First-principles data

Within HSE, Mn on Hf's site in monoclinic HfO2 in P21/c (charge 0, spin 3/2, about C1 symmetry, nucleus: O with 1 Mn at 1.93 Å and 2 Hf at 2.14 to 2.19 Å, 1.93 Å from the atom with the most spin) is found to have an a_iso(¹⁷O) of 2.35 MHz, a ¹⁷O dipolar hyperfine coupling T (A∥ = a_iso + 2T) of 4.95 MHz, a ¹⁷O quadrupolar coupling constant CQ of -5.84 MHz, an asymmetry of the EFG tensor of 0.29, an integrated spin magnetization in the atom's Voronoi volume of -0.021 electrons and a net s-electron spin within the atom's projector augmented-wave sphere of -0.001 electrons.
Au_Si in alpha-quartz SiO₂ (charge 0, spin 1/2, about C1 symmetry, nucleus: O with 2 Si at 1.61 to 1.63 Å, 2.46 Å from the atom with the most spin) was studied in HSE, where its a_iso(¹⁷O) equals -0.32 MHz, its ¹⁷O dipolar hyperfine coupling T (A∥ = a_iso + 2T) equals -6.80 MHz, its ¹⁷O quadrupolar coupling constant CQ equals -4.76 MHz, its asymmetry of the EFG tensor equals 0.48, its integrated spin magnetization in the atom's Voronoi volume equals 0.036 electrons and its atomic p spin population ρp (PAW sphere) equals 0.033 electrons.